Computed values

According to DFT-r2SCAN, a (110)-cut slab of Ta3Pt4 (~7 Å thick, outermost Ta replaced by Ti) has a work function of 4.69 eV. According to DFT-r2SCAN, a neutral aluminum monovacancy (site 1 of 5) in Ba2ZnAl7 (space group P-4m2) (relative to the pure elements, supercell of 40 atoms) has a defect formation energy of 1.52 eV. According to DFT-PBEsol, an oxygen atom occupying a nitrogen lattice site (5-fold site) in Ca7Mg2N6 (space group C2/m) (sublattice concentration 1/12) has a calculated widest gap near the Fermi level of 0.855 eV and a calculated gap between filled and empty levels of 0.000 eV. At the DFT-r2SCAN level, the (11-20) surface of Sc4PtAu2Zn (space group R-3m) (9.4 Å film) shows a work function of 3.69 eV. According to DFT-PBEsol, a (010)-oriented surface of Sc3AsSe2 (space group C2/m) (film 5.7 angstroms in thickness) has a surface energy of 1.29 J/m². At the SevenNet-l3i5 (machine-learned potential) level, a neutral nickel monovacancy in La2NiN2 (space group I4/mmm) (relative to the pure elements, supercell of 25 atoms) shows a defect formation energy of 0.50 eV. According to PET-OMat-S (machine-learned potential), Bi substituting for Si in ZrSiO4 (space group I41/amd) (1 in 8) has a substitution energy of 8.83 eV. At the r2SCAN+rVV10 level, a neutral B vacancy (site 4 of 4) in GaB2P3 (space group Cm) (24-atom cell) (remark: doubtful: the cell, or its vacuum, may be too small for this result) shows a calculated widest gap near the Fermi level of 0.906 eV and a calculated gap between filled and empty levels of 0.000 eV. According to DFT-r2SCAN, an aluminum atom occupying a zinc lattice site (site 2 of 4) in Zn4SeTe3 (space group P3m1) (Al doping level: 2.78%) has a calculated widest gap near the Fermi level of 1.025 eV and a calculated gap between filled and empty levels of 0.000 eV. At the DFT-r2SCAN level, a nitrogen atom occupying an oxygen lattice site (next to 1 Nb) in ZrNbO4F (space group P222_1) (sublattice concentration 1/16) shows a net spin moment of the cell of 1 μB and a largest spin moment on one atom of 0.651 μB. According to HSEsol, a (110)-oriented surface of Sc3RuPt2 (space group P4/mmm) (film 9.3 angstroms in thickness) (remark: doubtful) has a density of states within about 0.2 eV of the Fermi level of 0.382 states/eV per atom. At the revTPSS level, Si (space group P21/m) shows a calculated smallest direct gap of 0.220 eV. As measured, Si (Fd-3m) has a smallest direct gap of 3.37 eV (0 K, at Gamma point). At the DFT-HSE06 level, TlCO2H (space group Pnna) shows a calculated smallest direct gap of 4.679 eV. At the HSE06+D3 level, CaMgP2Te6 (space group R3) shows a volume of 31.9 Å³ per atom. At the PET-OMat-S+D3(BJ) (machine-learned potential) level, a sodium atom occupying a lithium lattice site (4-fold site) in K2Li3I5 (space group C2/m) (sublattice concentration 1/9) shows a substitution energy of 0.17 eV. At the DFT (LDA) level, a tellurium atom occupying a bismuth lattice site (site 2 of 2) in La6As2SbBi3 (space group P-1) (sublattice concentration 1/9) (remark: doubtful: it includes the strain energy of another functional's geometry) shows a substitution energy of -1.56 eV. According to DFT-r2SCAN, Ag substituting for Pt in Pt2ZnGa2 (space group P-3m1) (8.33% Ag) has a lattice constant a of 4.266 Å, a lattice constant c of 5.170 Å, a mean distance from the doped site to its 11 nearest neighbours of 2.771 Å and a change in volume per atom of 0.872 %. According to DFT-HSE06, a (11-20)-oriented surface of In3GaPAs3 (space group P3m1) (film 4.2 angstroms in thickness) has a calculated band gap of 2.51 eV. At the DFT (LDA) level, Cd substituting for Sb in Sb2STe2 (space group R-3m) (1 in 14) (remark: doubtful: it includes the strain energy of another functional's geometry) shows a substitution energy of 0.22 eV. According to HISS, half-Heusler TiPtGe (space group F-43m) has a calculated widest gap near the Fermi level of 1.677 eV and a calculated gap between filled and empty levels of 1.677 eV. At the rVV10 level, a two-dimensional (2D) nanosheet of VSnS4 (space group Pmn2_1) (2L) shows a spin polarisation near the Fermi level of 68.05 % and a largest spin moment on one atom of 0.747 μB. At the DFT-r2SCAN level, RbO2I (space group Cmcm) shows a volume of 21.8 Å³ per atom. According to DFT-PBEsol, a (110)-oriented surface of Cs2NaTiBr6 (space group Fm-3m) (film 7.7 angstroms in thickness) has an electron affinity of 3.91 eV. At the DFT (LDA) level, the (010) surface of CaMgAuIn (space group Cmc21) (10.4 Å film) shows a density of states within about 0.2 eV of the Fermi level of 0.508 states/eV per atom.